First-principles data

At the MACE-MPA-0 (machine-learned potential) level, V₄Mo₅ (110) (C2/m, monoclinic) (11.2 Å thick film) shows a surface energy of 3.24 J/m2.

At the PET-OMat-S (machine-learned potential) level, Pt₃Cu (112̄0) (R3̄m, rhombohedral) (8.2 Å thick film) shows a surface energy of 2.00 J/m2.

At the mBEEF level, the (001) surface of Ag3Al (C2/c) (7.0 Å film) (remark: doubtful: it includes the strain energy of another functional's geometry) shows a surface energy of 0.80 J/m2.

At the DFT-r2SCAN level, CaY₅Se₆ (010) (C2/m, monoclinic) (6.0 Å thick film) shows a surface energy of 1.01 J/m2.

At the PET-MAD-S 1.6 (machine-learned potential) level, Ag₃In (001) (Pmmn, orthorhombic) (15.3 Å thick film) shows a surface energy of 0.78 J/m2.

At the PET-OMAD-S (machine-learned potential) level, Rb₅H₃Cl₂ (100) (C2/m, monoclinic) (18.7 Å thick film) shows a surface energy of 0.23 J/m2.

According to DFT-PBEsol, CeGa₂ (112̄0) (P6/mmm, hexagonal) (4.2 Å thick film) has a surface energy of 1.41 J/m2.

According to DFT-HSE06, RuSbAs (001) (P2₁/c, monoclinic) (11.4 Å thick film) (remark: doubtful: it includes the strain energy of another functional's geometry) has a surface energy of 2.04 J/m2.

According to GAM, Cd₂ZnSe₃ (110) (Cmc2₁, orthorhombic) (8.2 Å thick film) (remark: doubtful: it includes the strain energy of another functional's geometry) has a surface energy of 0.23 J/m2.

According to r2SCAN+rVV10, the (010) surface of Ti2CoNiSi2 (Pmc21) (6.9 Å film) has a surface energy of 2.97 J/m2.

At the DFT-r2SCAN level, the (11-20) surface of TiSiC2 (R3m) (6.3 Å film) (remark: doubtful: the cells may differ in a second way, such as a distortion that only some of them made, so their differences needn't come from the stated change) shows a surface energy of 2.01 J/m2.

At the PET-MAD-S 1.6 (machine-learned potential) level, Fr₂Se₃ (110) (Cmc2₁, orthorhombic) (19.5 Å thick film) shows a surface energy of 0.21 J/m2.

According to PET-MAD-S 1.6 (machine-learned potential), VW₃CN₃ (112̄0) (P3m1, trigonal) (5.7 Å thick film) has a surface energy of 2.72 J/m2.

At the DFT-PBEsol level, ZrIrAs (101̄0) (P6̄2m, hexagonal) (17.0 Å thick film) shows a surface energy of 1.99 J/m2.

At the r2SCAN+D3(BJ) level, Cs₂K₂OsO₄ (010) (C2/m, monoclinic) (9.6 Å thick film) (remark: doubtful: it includes the strain energy of another functional's geometry) shows a surface energy of 0.59 J/m2.

At the PET-OMAD-S (machine-learned potential) level, TiNb (001) (P4/nmm, tetragonal) (19.3 Å thick film) shows a surface energy of 1.61 J/m2.